Calculated properties

Q: What does hybrid DFT (HSE06) give for Si2GeP4 (space group Imma)?
A: The DOS within ~0.4 eV of EF is 0.272 states/eV per atom, the GH is 37.89 GPa, the Hill Young's modulus EH is 101.8 GPa, the highest Γ-point phonon frequency of the simulation cell is 457.6 cm⁻¹, the alloy formation enthalpy from the Fd-3m parent compounds Ge3P4 and Si3P4 is 33.39 meV/atom and the Hill-averaged Poisson ratio is 0.343.

Task: estimate the DFT-PBEsol result for MoWTi2Si2Ge6 (space group C2).
Answer: DOS within ~0.4 eV of EF 0.445 states/eV per atom, GH 95.97 GPa, Hill Young's modulus EH 239.3 GPa, highest Γ-point phonon frequency of the simulation cell 357.1 cm⁻¹, alloy formation enthalpy from the C2 parent compounds WTiSiGe3 and MoTiSiGe3 -0.281 meV/atom and Hill-averaged Poisson ratio 0.247

Task: estimate the AM05 result for LaNiGe3 (space group Fmm2).
Answer: DOS within ~0.4 eV of EF 0.279 states/eV per atom

Task: estimate the r2SCAN+rVV10 result for InNiSn (space group #46).
Answer: DOS within ~0.4 eV of EF 0.406 states/eV per atom

Q: What does DFT (r2SCAN) give for CCr2LaSi2 (space group #123)?
A: The DOS within ~0.4 eV of EF is 0.633 states/eV per atom.

Task: estimate the DFT (r2SCAN) result for NiPdAu2Sb8 (space group I4/mmm).
Answer: DOS within ~0.4 eV of EF 0.417 states/eV per atom

Q: What does vdW-DF2 give for AlB2-type B2Sc?
A: The DOS within ~0.4 eV of EF is 0.309 states/eV per atom, the Drude ħω_p (rms average over x, y and z) is 5.211 eV, the ωp (basal plane) is 5.295 eV, the c-axis Drude plasma frequency is 5.038 eV, the directionally averaged resistivity–mean free path product is 10.74 10⁻¹⁶ Ω m² and the bulk resistivity × MFP, basal plane is 10.17 10⁻¹⁶ Ω m².

Task: estimate the r2SCAN+SOC result for TaTiN2 (space group P321) (on the lattice of TaMoN2).
Answer: DOS within ~0.4 eV of EF 0.380 states/eV per atom

Task: estimate the DFT (r2SCAN) result for Fe5Ga2Ni (space group #139).
Answer: DOS within ~0.4 eV of EF 0.539 states/eV per atom, spin polarisation in the vicinity of the Fermi level -47.53 %, highest Γ-point phonon frequency of the simulation cell 306.6 cm⁻¹ and maximum local spin moment 2.698 Bohr magnetons

Task: estimate the hybrid DFT (HSE06) result for Ni2PSiY (space group #42).
Answer: DOS within ~0.4 eV of EF 0.312 states/eV per atom

Q: What does TM give for CoFeSiTi (space group #119)?
A: The DOS within ~0.4 eV of EF is 0.451 states/eV per atom, the spin polarisation in the vicinity of the Fermi level is 93.90 % and the maximum local spin moment is 0.622 Bohr magnetons.

Q: What does SCAN give for OZr2 (space group #164)?
A: The DOS within ~0.4 eV of EF is 0.321 states/eV per atom.

Q: What does HSEsol+SOC give for Sb2Se6Sn3 (space group #162)?
A: The DOS within ~0.4 eV of EF is 0.123 states/eV per atom.

Q: What does r2SCAN+D3(BJ)-ATM give for ordered Nb2Te0.25Se0.75 (space group #107)?
A: The DOS within ~0.4 eV of EF is 0.560 states/eV per atom and the alloy formation enthalpy from the P4/nmm parent compounds Nb2Se and Nb2Te is 1.580 meV/atom.

Task: estimate the SOGGA11 result for Ni2PdTi2 (space group #12).
Answer: DOS within ~0.4 eV of EF 0.936 states/eV per atom and highest Γ-point phonon frequency of the simulation cell 284.7 cm⁻¹

Q: What does r2SCAN+SOC give for GeInSn4Te6 (space group #12)?
A: The DOS within ~0.4 eV of EF is 0.239 states/eV per atom.

Q: What does DFT-PBEsol give for Au3Ta2 (space group #69)?
A: The DOS within ~0.4 eV of EF is 0.654 states/eV per atom and the highest Γ-point phonon frequency of the simulation cell is 170.8 cm⁻¹.

Task: estimate the DFT (r2SCAN) result for BaGe3Ir (space group #42).
Answer: DOS within ~0.4 eV of EF 0.387 states/eV per atom

Task: estimate the HSE06+D3(BJ) result for Pt5Se6Te4 (space group P3m1) (+0.75% uniaxial strain along [11-20]).
Answer: DOS within ~0.4 eV of EF 0.240 states/eV per atom, E_strained − E_unstrained 0.513 meV/atom and axial stress under uniaxial loading (tensile positive) 1.081 GPa

Q: What does WC give for GeHfMo (space group #62)?
A: The DOS within ~0.4 eV of EF is 0.468 states/eV per atom.

Task: estimate the DFT-PBEsol result for MoN6V5 (space group #189).
Answer: DOS within ~0.4 eV of EF 0.238 states/eV per atom, GH 288.3 GPa, Hill Young's modulus EH 685.0 GPa, elastic tensor component C11 709.4 GPa, elastic tensor component C12 171.2 GPa and elastic tensor component C13 153.9 GPa

Q: What does BEEF-vdW give for Ge4HfLu (space group #6)?
A: The DOS within ~0.4 eV of EF is 0.311 states/eV per atom.

Task: estimate the DFT (LDA) result for InLuMg2Y2 (space group #164).
Answer: DOS within ~0.4 eV of EF 0.800 states/eV per atom and alloy formation enthalpy from the P-3m1 parent compounds Mg2Y3In and Mg2Lu3In -4.674 meV/atom

Task: estimate the DFT-PBEsol result for Ca2Co3FeP2Si2 (space group #5).
Answer: DOS within ~0.4 eV of EF 0.538 states/eV per atom, GH 95.83 GPa, Hill Young's modulus EH 230.4 GPa, highest Γ-point phonon frequency of the simulation cell 413.3 cm⁻¹, alloy formation enthalpy from the I4mm parent compounds CaCo2SiP and CaFe2SiP -12.94 meV/atom and Hill-averaged Poisson ratio 0.202

Task: estimate the optB86b-vdW result for AgAuIn2Zr8 (space group #12) (+1% biaxial strain in the (001) plane).
Answer: DOS within ~0.4 eV of EF 0.980 states/eV per atom

Task: estimate the DFT-PBEsol result for La4RuIrAg2 (space group Pm).
Answer: DOS within ~0.4 eV of EF 0.677 states/eV per atom, GH 16.49 GPa, Hill Young's modulus EH 45.12 GPa, highest Γ-point phonon frequency of the simulation cell 147.9 cm⁻¹, alloy formation enthalpy from the P21/m parent compounds La2IrAg and La2RuAg -0.694 meV/atom and Hill-averaged Poisson ratio 0.368

Q: What does DFT-PBEsol give for CrMoNi8 (space group #83)?
A: The DOS within ~0.4 eV of EF is 1.214 states/eV per atom, the GH is 109.8 GPa, the Hill Young's modulus EH is 287.6 GPa, the highest Γ-point phonon frequency of the simulation cell is 282.9 cm⁻¹, the alloy formation enthalpy from the I4/m parent compounds CrNi4 and MoNi4 is 4.895 meV/atom and the Hill-averaged Poisson ratio is 0.310.

Q: What does DFT (r2SCAN) give for CdGa2Hf (space group #12)?
A: The DOS within ~0.4 eV of EF is 0.296 states/eV per atom and the highest Γ-point phonon frequency of the simulation cell is 195.9 cm⁻¹.

Task: estimate the mBEEF result for Ga3N2Sb (space group Cm) (remark: doubtful).
Answer: DOS within ~0.4 eV of EF 0.152 states/eV per atom

Task: estimate the DFT (r2SCAN) result for As2La3Sb (space group #71).
Answer: DOS within ~0.4 eV of EF 0.105 states/eV per atom

Q: What does DFT (LDA) give for As2HfMg (space group #12)?
A: The DOS within ~0.4 eV of EF is 0.198 states/eV per atom.

Task: estimate the DFT (r2SCAN) result for B5In2N6P (space group #160) (on the lattice of Ga2B5N6P).
Answer: DOS within ~0.4 eV of EF 0.138 states/eV per atom